CaPdAuAg [#119], (100) surface, 8.3 Å thick / HSE06 (remark: doubtful: it includes the strain energy of another functional's geometry) / surface energy 0.81 J/m²
MgLaIrGe2 [#119], (100) surface, 8.3 Å thick / SevenNet-0 (machine-learned potential) / surface energy 0.81 J/m²
AgH3NBr [#11], (010) surface, 5.9 Å thick / PBEsol / surface energy 0.11 J/m²
Y3PdAg2 [#164], (11-20) surface, 7.5 Å thick / r2SCAN / surface energy 1.08 J/m²
VIr2Al8 [#71], (001) surface, 5.5 Å thick / r²SCAN+SOC / surface energy 2.15 J/m²
CaAuAl [#129], (100) surface, 15.0 Å thick / PET-OMAD-S (machine-learned potential) / surface energy 0.95 J/m²
TaV2N [#12], (010) surface, 8.7 Å thick / PET-OMat-S (machine-learned potential) / surface energy 2.15 J/m²
Sc3IrO [#167], (10-10) surface, 7.0 Å thick / PBEsol / surface energy 1.46 J/m²
TiCo5 [#65], (100) surface, 7.0 Å thick / r2SCAN (remark: doubtful) / surface energy 2.48 J/m²
TbNiSb2 [#129], (100) surface, 4.3 Å thick / PBEsol+SOC / surface energy 0.96 J/m²
YScCSe [#186], (11-20) surface, 7.2 Å thick / r2SCAN / surface energy 1.30 J/m²
Ba4SbBr5 [C2/m], (110) surface, 4.7 Å film / HSE06 / surface energy 0.26 J/m²
Ge5S2SeTe2 [#8], (010) surface, 4.0 Å thick / MS-PBEl (remark: doubtful: it includes the strain energy of another functional's geometry) / surface energy 0.09 J/m²
Ba2SeH2 [#164], (10-11) surface, 10.4 Å thick / LDA (remark: doubtful: it includes the strain energy of another functional's geometry) / surface energy 0.73 J/m²
NbNiAl2 [#123], (110) surface, 8.0 Å thick / PBEsol / surface energy 1.99 J/m²
SrNiO3 [Pnma], (001) surface, 5.3 Å film / PBEsol / surface energy 0.79 J/m²